[r2SCAN on HSE06 geometries] rutile tin dioxide [#136], Ag_Sn, charge state -1, spin S = 1, roughly D2h local symmetry: net spin on all the Ag atoms = 0.84 electrons, net spin on all the O atoms = 1.14 electrons, net spin on all the Sn atoms = 0.02 electrons
[DD-PBE0 on HSE06 geometries] carbon [#227], Ag_C, 0 charge state, S = 3/2, nearly tetrahedral (Td) symmetry: net spin on all the Ag atoms = 0.53 electrons, net spin on all the C atoms = 2.47 electrons
[r2SCAN on HSE06 geometries] zincite (zinc oxide), Ag_Zn–Li_Zn complex, -1 charge state, S = 1/2, symmetry close to Cs: net spin on all the Ag atoms = 0.37 electrons, net spin on all the Li atoms = 0.00 electrons, net spin on all the O atoms = 0.59 electrons, net spin on all the Zn atoms = 0.04 electrons
[r2SCAN on HSE06 geometries] diamond cubic silicon [#227], Ag_Si, charge state +1, S = 1, approximately Cs symmetry (remark: the ground state is unsure): net spin on all the Ag atoms = 0.29 electrons, net spin on all the Si atoms = 1.71 electrons